Computed values

Task: estimate the r²SCAN result for Zn₂O [No. 6].
Answer: E_f -1.07 eV per atom

Q: What does r²SCAN give for TiMo3Sn2 [P4/mmm]?
A: The cell volume per atom is 17.9 Å3/atom.

Task: estimate the r²SCAN result for Hf4NbC4 [I4/m].
Answer: magnetic moment per atom 0.00 μ_B/atom

Q: What does r²SCAN give for a (101̄1)-oriented surface of Mn₃Al [No. 194]?
A: The electron work function is 3.91 eV.

Q: What does r²SCAN give for ReSi18N30H11 [P1]?
A: The shear modulus is 83 GPa.

Task: estimate the r²SCAN+U result for Ba3Ni2O5 [Pmma].
Answer: magnetic moment per atom 0.00 μ_B/atom

Task: estimate the r²SCAN result for VPdGe₂ [No. 11].
Answer: magnetic moment per atom 0.00 μ_B/atom

Q: What does r²SCAN give for jacutingaite (HgPt₂Se₃)?
A: The shear modulus is 23 GPa and the modulus of elasticity is 61 GPa.

Q: What does r²SCAN+U give for YMo3O6 [Ia-3]?
A: The magnetic moment per atom is 0.00 μ_B/atom.

Task: estimate the r²SCAN result for the (11-21) surface of DyPtAu [P-62m].
Answer: specific surface energy 1.14 J m⁻²

Q: What does r²SCAN+U give for Ni₃ZrO₅ [No. 2]?
A: The E_f is -2.06 eV per atom.

Task: estimate the r²SCAN result for Ca₂CuSe₃ [No. 164].
Answer: magnetic moment per atom 0.00 μ_B/atom

Task: estimate the r²SCAN result for TiGeNOF9 [P213].
Answer: magnetic moment per atom 0.00 μ_B/atom

Q: What does r²SCAN+rVV10 give for Au2VSb [I4/mmm]?
A: The magnetic moment per atom is 0.00 μ_B/atom.

Task: estimate the r²SCAN result for Mn₂FeGa [No. 139].
Answer: cell volume per atom 13.2 Å3/atom

Task: estimate the HSE06 result for Ca₂RhO₅ [No. 33].
Answer: calculated smallest direct gap 1.21 eV